DFT results

- VNi$_{2}$Si$_{2}$ in I4/mmm: r²SCAN+SOC electronic density of states near the Fermi level (within about 0.2 eV) 0.322 states/eV per atom, largest on-site spin moment 1.064 μB, largest absolute orbital contribution to an atom's magnetic moment 0.007 μB
- Nb$_{2}$InC in R-3m: hybrid DFT (HSE06) (remark: doubtful: it includes the strain energy of another functional's geometry) formation energy per atom -0.5 eV per atom
- VSbO5 in C2/c: LDA+U conduction-band effective mass 1.65 m_e
- NiCuAl in Cmcm: DFT (LDA) (remark: without LO-TO splitting) maximum zone-center phonon frequency (no LO-TO splitting) 364 cm⁻¹
- ZnGaAlS2O2 in C2: PBEsol+D3(BJ) (remark: doubtful: it includes the strain energy of another functional's geometry) formation energy per atom -1.4 eV per atom
- CaCO$_{3}$ in Imm2: DFT (PBEsol) formation energy per atom -2.3 eV per atom [lab value: CaCO3 (calcite, R-3c): formation enthalpy -1206.9 kJ/mol (298 K)]
- InGaZnO$_{4}$ in R3m, -3% [11-20] uniaxial strain: optPBE-vdW average volume per atom 12 Å^3/atom
- CaPdAu in Imma: rev-vdW-DF2 theoretical energy band gap 0.0 eV
- ScAgGa in P-6m2: hybrid DFT (HSE06) θ$_{D}$ from the mean sound velocity 352.0 K
- CsNaSeF6 in P312, No. 149: DFT (PBEsol) average volume per atom 20 Å^3/atom
- Al$_{4}$BP$_{5}$ in R3m: DFT (PBEsol) average volume per atom 19 Å^3/atom
- VP$_{2}$ in C2/m, uniaxially strained by +1.6% along [001], zero transverse strain: DFT (PBEsol) electronic density of states near the Fermi level (within about 0.2 eV) 0.195 states/eV per atom, strain energy per atom 3.734 meV/atom, uniaxial stress (+ tensile, − compressive) 5.476 GPa